According to DFT-r2SCAN, VFe₃ (space group P4/mmm, tetragonal) (remark: metallic, and in good metals electrons carry most of the heat) has a Debye mean of the sound speeds of 3.82 km/s, a highest sound speed in any direction of 6.29 km/s, a lowest sound speed in any direction of 2.98 km/s, an acoustic impedance of a polycrystal of 45.1 MRayl and a least lattice thermal conductivity at 300 K by Cahill's model of 1.16 W/(m K).

At the r²SCAN+rVV10 level, ZnBe₂N₂ (space group I4/mmm, tetragonal) shows a Debye mean of the sound speeds of 2.19 km/s, a highest sound speed in any direction of 11.38 km/s, a lowest sound speed in any direction of 0.67 km/s, an acoustic impedance of a polycrystal of 27.1 MRayl and a least lattice thermal conductivity at 300 K by Cahill's model of 1.28 W/(m K).

At the r²SCAN+rVV10 level, Li4EuSb2 (space group R-3m) (remark: metallic, and in good metals electrons carry most of the heat) shows a Debye mean of the sound speeds of 2.78 km/s, a highest sound speed in any direction of 4.34 km/s, a lowest sound speed in any direction of 2.20 km/s, an acoustic impedance of a polycrystal of 18.0 MRayl and a least lattice thermal conductivity at 300 K by Cahill's model of 0.61 W/(m K).

At the DFT-PBEsol level, HfTaCo2 (space group Fm-3m) (remark: metallic, and in good metals electrons carry most of the heat) shows a Debye mean of the sound speeds of 2.25 km/s, a highest sound speed in any direction of 4.52 km/s, a lowest sound speed in any direction of 1.93 km/s, an acoustic impedance of a polycrystal of 60.9 MRayl and a least lattice thermal conductivity at 300 K by Cahill's model of 0.73 W/(m K).

At the DFT-r2SCAN level, K₃Bi₂O₂F₅ (space group I4/mmm, tetragonal) shows a Debye mean of the sound speeds of 2.26 km/s, a highest sound speed in any direction of 4.82 km/s, a lowest sound speed in any direction of 1.54 km/s, an acoustic impedance of a polycrystal of 21.6 MRayl and a least lattice thermal conductivity at 300 K by Cahill's model of 0.65 W/(m K).

At the DFT-PBEsol level, PuCm₂O₅ (space group R3̄m, rhombohedral) shows a Debye mean of the sound speeds of 2.43 km/s, a highest sound speed in any direction of 4.90 km/s, a lowest sound speed in any direction of 1.75 km/s, an acoustic impedance of a polycrystal of 54.0 MRayl and a least lattice thermal conductivity at 300 K by Cahill's model of 0.78 W/(m K).

At the r²SCAN+rVV10 level, Cs2HfI6 (space group Fm-3m) shows a Debye mean of the sound speeds of 1.34 km/s, a highest sound speed in any direction of 2.32 km/s, a lowest sound speed in any direction of 0.98 km/s, an acoustic impedance of a polycrystal of 11.2 MRayl and a least lattice thermal conductivity at 300 K by Cahill's model of 0.21 W/(m K).

At the DFT-r2SCAN level, FrCsSe₂ (space group Imm2, orthorhombic) shows a Debye mean of the sound speeds of 0.89 km/s, a highest sound speed in any direction of 2.22 km/s, a lowest sound speed in any direction of 0.59 km/s, an acoustic impedance of a polycrystal of 8.0 MRayl and a least lattice thermal conductivity at 300 K by Cahill's model of 0.14 W/(m K).

At the DFT-r2SCAN level, Eu₂CuZnSn₂ (space group P3m1, trigonal) (remark: metallic, and in good metals electrons carry most of the heat) shows a Debye mean of the sound speeds of 2.19 km/s, a highest sound speed in any direction of 4.07 km/s, a lowest sound speed in any direction of 1.36 km/s, an acoustic impedance of a polycrystal of 25.6 MRayl and a least lattice thermal conductivity at 300 K by Cahill's model of 0.47 W/(m K).

According to DFT-r2SCAN, CoFeS₄ (space group P2₁/c, monoclinic) (remark: metallic, and in good metals electrons carry most of the heat) has a Debye mean of the sound speeds of 4.90 km/s, a highest sound speed in any direction of 7.95 km/s, a lowest sound speed in any direction of 3.98 km/s, an acoustic impedance of a polycrystal of 35.9 MRayl and a least lattice thermal conductivity at 300 K by Cahill's model of 1.26 W/(m K).

At the r²SCAN+rVV10 level, CaIBr (space group Pnma) shows a Debye mean of the sound speeds of 1.78 km/s, a highest sound speed in any direction of 3.16 km/s, a lowest sound speed in any direction of 1.37 km/s, an acoustic impedance of a polycrystal of 11.2 MRayl and a least lattice thermal conductivity at 300 K by Cahill's model of 0.31 W/(m K).